First-principles data

[hybrid DFT (HSE06)] Ba₆PtTi₅O₁₈ (P3m1): calculated Eg (direct) = 3.65 eV, calculated band gap with SOC = 3.30 eV
[hybrid DFT (HSE06)] Si₂Se (Cmcm): calculated Eg (direct) = 0.57 eV, calculated band gap with SOC = 0.56 eV
[hybrid DFT (HSE06)] CeHf3O8 (P-1): calculated Eg (direct) = 3.94 eV, calculated band gap with SOC = 3.83 eV
[hybrid DFT (HSE06)] ordered inverse spinel MgIn₂O₄ (P4₁22): calculated Eg (direct) = 3.07 eV